{"compound": "amorphous InGaZnO4 quenched at 270 K/ps", "system": "O atom (bonded to 1 In and 2 Ga; 3.46 Å from the defect) at interstitial H (charge +1; as a hydroxyl; nearest metals Ga at 2.3 Å, Ga at 2.5 Å, In at 3.2 Å, Ga at 3.4 Å and In at 3.5 Å)", "method": "HSE06 on r2SCAN geometries", "remark": "such values missed their lab check; a learned potential made the glass; includes a lasting rearrangement of the glass", "quadrupole coupling C_Q of ¹⁷O [MHz]": 5.70}